Q: What does r2SCAN+rVV10 give for Ti(OiPr)4 adsorbed on fluorinated β-Ga2O3(010), with 2.9 terminal F and 8.7 bridging F per nm² (coverage 0.49 per nm², intact) (remark: the surface is metastable, as it has a lower form)?
A: The minimum Ti-F distance between adsorbate Ti and surface F is 2.00 Å, the minimum O-Ga distance between adsorbate O and surface Ga is 1.92 Å, the largest Ti-O bond length change upon adsorption is 0.195 Å, the largest C-O bond length change upon adsorption is 0.077 Å and the largest change in d(C–C) from the free to the adsorbed molecule is -0.011 Å.